Simulation summary

Crystal & Symmetry & Case & Functional & Remark & Result \\
\hline
rhombohedral Bi2Se3 & R-3m & vanadium (V, which isn't a vacancy) on Bi's site & r²SCAN+rVV10 & - & Q$_{Bader}$(V), q = +1 1.47 e; Q$_{Bader}$(V), q = 0 1.42 e; Q$_{Bader}$(V), q = -1 1.22 e \\
tetragonal barium titanium oxide & - & substitutional vanadium impurity at the barium site & r2SCAN meta-GGA & the perfect host is probably unstable at 0 K & Q$_{Bader}$(V), q = +3 2.25 e; Q$_{Bader}$(V), q = +1 1.84 e; Q$_{Bader}$(V), q = 0 1.56 e \\
hexagonal cadmium(II) sulfide & - & substitutional vanadium impurity at the cadmium site & r²SCAN+rVV10 & - & Q$_{Bader}$(V), q = +2 1.64 e; Q$_{Bader}$(V), q = +1 1.55 e; Q$_{Bader}$(V), q = 0 1.35 e \\